La2Au17 (R-3m), (10-10) face by DFT (r2SCAN) (remark: perhaps lowered by a distortion) -> surface energy 0.8 J/m2
Ta8ON11 (Pm), no spin by DFT (r2SCAN) -> volume per atom 10 Å3/atom
Tm5Te8 (C2/m), neutral tellurium vacancy (VTe) by r2SCAN+rVV10 (remark: 4f moments left out) -> total magnetic moment difference (cell with one vacancy minus perfect cell) 0.00 Bohr magnetons
Li2CaSiO4 (I-42m), (100) face by DFT (r2SCAN) -> semilocal ionization energy 7.92 eV, EA (semi-local DFT) 1.71 eV